{"compound": "sinoite (disilicon dinitride oxide)", "system": "migration of the beryllium interstitial, path: the lowest for long-range travel along one line, charge +2", "method": "DFT-HSE06", "remark": "not checked against measurements", "activation energy for migration [eV]": 1.16}
{"compound": "Mg3CdTe4", "space_group": "P-43m", "system": "F on Te's site, an ordered alloy", "method": "r2SCAN+rVV10 with HSE06 band edges", "remark": "spin-orbit coupling matters here, and is left out; the host's gap may be too narrow; this method missed its lab check", "(-/+) CTL above the VBM [eV]": 1.83, "(-/+) CTL below the CBM [eV]": 0.92}
{"compound": "N vacancy with added OH near the interface of Si3N4 on the polar faces of GaN", "system": "Ga-face (0001) GaN/a-Si₃N₄ interface 1, 1.2 Å into the Si₃N₄", "method": "DFT-HSE06", "remark": "one site in one model; the passivant doesn't stay bonded at the defect; this method missed its lab check", "Fermi level position above the GaN VBM where the stable charge state changes between +2 and 0 [eV]": 2.35}
{"compound": "antipolar orthorhombic (Pbca) ZrO2 with Al on 6.25% of the cation sites and Ta on 6.25% of the cation sites", "system": "clamped to the polar phase's (001) plane at 0% biaxial strain, in its own lowest orientation, one quasi-random Zr28Al2Ta2O64 cell", "method": "r2SCAN+rVV10", "mean Bader net atomic charge on aluminum [e]": 2.60, "mean Bader net atomic charge on zirconium [e]": 2.69, "mean Bader net atomic charge on tantalum [e]": 3.04, "mean Bader net atomic charge on oxygen [e]": -1.35}
{"compound": "a-InGaZnO₄ model prepared by cooling at 3 K/ps", "system": "Ga atom (bonded to 4 O at 1.82 to 1.86 Å) (the 3rd highest in coupling of 3 such), non-defective cell, melt-quench realization 6", "method": "r2SCAN with semicore states", "remark": "such values missed their lab check; a learned potential made the glass", "⁷¹Ga NMR quadrupolar coupling parameter C_Q [MHz]": -9.1}
{"compound": "4H-carborundum", "system": "carbon self-interstitial adjacent to magnesium on the silicon site (Cᵢ–Mg_Si), 4H polytype, charge -1, spin 1/2, on the quasi-cubic site of Si, about Cs symmetry, nucleus: Si with 4 C at 1.78 to 1.87 Å, 1.78 Å from the atom with the most spin, mean of 2 alike", "method": "DFT-HSE06", "remark": "the isotropic part lacks core polarization", "smallest-magnitude principal value of the ²⁹Si hyperfine tensor [MHz]": -78.7, "²⁹Si principal hyperfine coupling constant (intermediate in magnitude) [MHz]": -79.5, "silicon-29 hyperfine interaction along the principal axis of strongest coupling [MHz]": -113}
{"compound": "near-interface Ge dangling bond (three O neighbours) with an extra H, GeO₂ on Ge(110)", "system": "2.0 angstroms inside the GeO₂ (amorphous) from interface 2", "method": "DFT-HSE06", "remark": "one site in one model; shallow levels aren't counted; a lower structure may be missing", "charge state stable for all Fermi levels in the Ge band gap [e]": 0.00}
{"compound": "amorphous indium gallium zinc oxide with an atomic ratio of In:Ga:Zn = 1:4:1", "system": "Zn atom (bonded to 4 O; 3.10 Å from the defect) at interstitial H (charge +1; as a hydroxyl; nearest metals Zn at 2.4 Å, Ga at 2.5 Å, Ga at 2.5 Å, In at 2.7 Å and In at 2.8 Å)", "method": "DFT-r2SCAN", "remark": "not checked against measurements; a learned potential made the glass; without the cell's charged background, about 0.2 eV higher per unit of positive charge; with the core hole its sign may differ", "Zn 1s BE shift (initial state only) vs. mean Zn BE of the defect-free film [eV]": 0.04, "initial-state ΔBE(Zn 1s) vs. the same atom without the defect [eV]": 0.16}
{"compound": "interstitial H near the interface of amorphous Al2O3 on bixbyite In2O3(001)", "system": "2.6 Å into the bixbyite In2O3 from interface 2, bonded to 1 O at charge +1, bonded to 1 In at charge -1", "method": "DFT-r2SCAN", "remark": "one site in one model; one charge is only metastable; the same calculation in HSE06 missed its lab check", "+1/0 ionization level above the VBM of bixbyite In₂O₃ [eV]": 4.51, "+1/-1 ionization level above the VBM of bixbyite In₂O₃ [eV]": 3.02}
{"compound": "beta-gallia", "space_group": "C2/m", "system": "zinc on the gallium site adjacent to fluorine on the oxygen site (Zn_Ga–F_O), charge +1, spin 1/2, on the Ga site with 4 O at a mean 1.84 Å and the O site with 3 Ga at a mean 1.91 Å, about C1 symmetry, nucleus: O with 3 Ga at 1.88 to 2.04 Å, 2.39 Å from the atom with the most spin", "method": "r2SCAN on HSE06 geometries", "¹⁷O quadrupolar coupling constant CQ [MHz]": 0.60, "Voronoi spin population of the atom [electrons]": 0.284}
{"compound": "a-SiO₂ (4.1 OH/nm²)", "system": "reaction (O)2ZrCl2* + H2O → (O)2ZrCl(OH)* + HCl (co-reactant's ligand exchange; following O-H* + ZrCl4 → O-ZrCl3* + HCl and then O-H* + O-ZrCl3* → (O)2ZrCl2* + HCl; the grafted Zr is bonded to two O and one OH of the surface), periodic cell with a 1.45 nm² cross section", "method": "HSE06-D3(BJ)//r2SCAN+rVV10", "remark": "r2SCAN+rVV10 missed its lab check on barriers; one patch of a glass that a learned potential made", "activation energy from the adsorbed state [eV]": 0.97, "ΔE‡ relative to separated reactants [eV]": -0.07, "backward activation energy from the adsorbed product complex [eV]": 0.02, "overall energy barrier including desorption (largest rise from any state to a subsequent one) [eV]": 1.46}
{"compound": "Cu (copper)", "space_group": "Fm3̄m", "system": "brittle cleavage along a (100) sheet of Ta solutes occupying Cu lattice sites, Ta coverage 3.92 atoms nm⁻² or 1 per 4 primitive 1×1 cells, no net cell charge, cleavage through a 1.79 Å interlayer gap", "method": "PBEsol on rescaled r2SCAN geometries", "remark": "not checked against measurements", "change in the work of rigid separation from the pure host value, per tantalum atom [eV]": 0.69, "maximum traction under rigid separation (estimated at the r2SCAN peak-traction opening) [GPa]": 26.8, "relative change in maximum cleavage stress with respect to the pristine crystal, estimated at the separation where the r²SCAN traction peaks [%]": 7.6}
{"compound": "ordered Hf₀.₅Zr₀.₅O₂", "space_group": "Pc", "system": "nitrogen on the oxygen site adjacent to lanthanum on the zirconium site (N_O–La_Zr), ordered phase of the alloy, minimum-energy defect configuration at each q", "method": "DFT-HSE06", "remark": "the supercell may bias an open shell's anisotropy; not checked against measurements", "ΔE_form at ε_vol = +1.5% (hydrostatic), q = +1, EF at VBM [meV]": -358, "ΔE_form (-2% biaxial strain, (001) plane, q = +1, EF at VBM) [meV]": 557, "ΔE_form (+2% biaxial strain, (001) plane, q = +1, EF at VBM) [meV]": -626, "ΔEf (q = +1, EF = E_VBM) at +1% strain under uniaxial stress along [100] [meV]": -134}
{"compound": "hydroxylated monoclinic HfO₂(001), with 7.6 bridging OH per nm²", "system": "reaction O-H* + TiCl4 → O-TiCl3* + HCl (first ligand exchange), periodic cell with a 1.06 nm² cross section", "method": "r2SCAN+rVV10", "μ_after − μ_before for the surface in this step (per cell, outward component, without any gaseous product) [e Å]": -0.56}
{"compound": "clean InP(110) surface", "system": "recoil ejection of P from the surface, P held by 3 P-In bonds to the surface, 0.01 Å below the outermost atom, knocked at 25° to the outward normal with a random open azimuth, 7.278 eV recoil, single trajectory, 1.47 nm² slab cell, 0 K", "method": "r2SCAN molecular dynamics", "PE gain (t = 9.49 fs) [eV]": 0.85, "PE gain (t = 18.42 fs) [eV]": 2.14, "PE gain (t = 28.58 fs) [eV]": 3.32, "PE gain (t = 42.19 fs) [eV]": 4.05, "PE gain (t = 57.36 fs) [eV]": 4.46, "PE gain (t = 79.19 fs) [eV]": 4.75}
{"compound": "amorphous indium gallium zinc oxide with an atomic ratio of In:Ga:Zn = 1:3:6", "system": "O atom (bonded to 1 Ga and 2 Zn; to 1 Ga and 3 Zn without the defect; 1.77 Å from the defect) at interstitial H (charge +1; as a hydroxyl; nearest metals Zn at 2.3 Å, Zn at 2.4 Å, Zn at 2.5 Å, Zn at 2.6 Å and In at 2.8 Å)", "method": "LAK on r2SCAN geometries", "remark": "such values missed their lab check; a learned potential made the glass; includes a lasting rearrangement of the glass", "C_Q(¹⁷O) [MHz]": 4.65}